Crystal	Symmetry	Case	Method	Remark	Result
rutile TiO2 with 1 Ca for Ti and 1 O vacancy in 12 formula units	-	lowest arrangement found, stress-free, space group Pm, the ideal rutile cell's axes a ≤ b	PBEsol on r2SCAN+rVV10 geometries	not checked against measurements; the rutile cell is partly reconstructed; the rutile cell can't hold a distortion that may lower it	mean Born effective charge Z*<sub>aa</sub> of Ti 5.62 e; avg. Ti Born effective charge (BEC, bb component) 5.62 e; Born effective charge along c averaged over all Ti ions 6.73 e; mean Born effective charge Z*<sub>aa</sub> of Ca 2.96 e; avg. Ca Born effective charge (BEC, bb component) 2.96 e; Born effective charge along c averaged over all Ca ions 2.73 e
the gas-phase dissociation ZrCl3(NEt2) → ZrCl2(NEt2) + Cl	-	-	r2SCAN-D4//ωB97X-D3(BJ)	not checked against measurements	BDE(0 K) 5.04 eV
(0001) surface of ruthenium with every fcc hollow occupied by one hydrogen atom	-	surface Ru atom (bonded to 3 H and 9 Ru, and to Br of the adsorbate; 0.1 Å above the adsorbate-free surface's top heavy atom) beside reacted Br2 (split into 2 × Br (on Ru)), adsorption density 0.99 nm⁻²	r2SCAN on r2SCAN+rVV10 geometries	other products may be lower	ground-state Bader charge of Ru 0.27 e; final-state partial charge on Ru from Bader analysis, including the charge of the core hole -0.05 e
single K atom on freestanding pristine monolayer ZrS<sub>2</sub> in the 1T phase	-	-	r2SCAN+rVV10	not checked against measurements; may not be converged	barrier to cross the sheet from its landing position 6.33 eV
gas-phase dissociation SiCl(OEt) → SiCl + OEt	-	-	B2GP-PLYP-D3(BJ)//ωB97X-D3(BJ)	not checked against measurements; a structure keeps a stray imaginary mode	BDE(0 K) 4.81 eV
cubic elemental silicon	Fd-3m, cubic	substitutional As on the Si site at the (111) intrinsic stacking fault, q = 0, including its carrier, as in heavily doped material	r2SCAN (VASP)	not checked against measurements; may be wrong, to judge by measurements	ΔE<sub>seg</sub> (site adjacent to the fault plane, nearest position, negative = segregation favored) -0.044 eV
InGaZnO<sub>4</sub> quenched into the amorphous state at 270 K ps⁻¹	-	O atom (bonded to 3 Ga; 2.79 Å from the defect) at an O vacancy holding one H (charge -1; as H on metal; the missing O was bonded to 1 In, 1 Ga and 2 Zn; nearest metals Ga at 1.9 Å, Zn at 2.4 Å, Zn at 2.5 Å, In at 2.9 Å and Ga at 3.4 Å)	LAK on r2SCAN geometries	such values missed their lab check; a learned potential made the glass; it may ionize in a larger cell; metals trap two of the electrons, and in HSE06 such forms are almost never as stable as charge +1	C_Q(¹⁷O) 4.80 MHz
hexagonal LaIr<sub>3</sub>B<sub>2</sub>	P6/mmm, hexagonal	at the r2SCAN equilibrium geometry	r2SCAN + Boltzmann transport with a constant mean free path	not checked against measurements	Δρ<sub>⊥</sub>/ρ<sub>0</sub> (orbital, averaged over three axes, Bλ = 100 T·nm) 1.4 %; Δρ<sub>⊥</sub>/ρ<sub>0</sub> (orbital, averaged over three axes, Bλ = 1000 T·nm) 51 %; orbital Δρ/ρ (B ∥ I, three-axis average, Bℓ = 100 T nm) 0.47 %; orbital Δρ/ρ (B ∥ I, three-axis average, Bℓ = 1000 T nm) 8.9 %
amorphous Si3N4 with 4.3 NH2 and 4.3 NH per nm²	-	reaction N-H* + HfCp2Cl2 → N-Hf(C5H5)2Cl* + HCl (HfCp2Cl2 = dichlorobis(cyclopentadienyl)hafnium), 1.16 nm² cell	ωB97M-V//r2SCAN+rVV10	not checked against measurements; its edge-sharing tetrahedra may be unusually reactive; one patch of a glass that a learned potential made; the adsorbed by-product has given its proton to another atom; the slab has a lower form	ΔE, separated reactants → adsorbed products -0.80 eV; E<sub>des</sub> of the gaseous product 1.23 eV
gaseous MnF3⁻	-	sextet, anion of: manganese trifluoride	ωB97X-D3(BJ)	-	harm. freq. (mode 1/6, ascending) 121 cm^-1; harm. freq. (mode 2/6, ascending) 124 cm^-1; harm. freq. (mode 3/6, ascending) 146 cm^-1; harm. freq. (mode 4/6, ascending) 473 cm^-1; harm. freq. (mode 5/6, ascending) 503 cm^-1; harm. freq. (mode 6/6, ascending) 504 cm^-1
Si on C's site near the interface of SiO2 on the polar faces of 4H-SiC	-	0.4 Å into the 4H-SiC from interface 2, the C face, (000-1), of 4H-SiC against SiO2, at a site bonded to 4 Si	TASK	one site in one model; one charge is only metastable; includes a wider rearrangement of the stack; the same calculation in HSE06 missed its lab check	+2/+1 trap level above the valence band edge of 4H-SiC -1.85 eV
gas-phase reaction AlF2I → AlF2 + I	-	-	a collision-limit estimate on PBE0-D3(BJ) with Lindemann falloff	not checked against measurements	log10 of the upper limit to the rate constant in s⁻¹ at 300 °C in 100 Pa of N<sub>2</sub> -16.8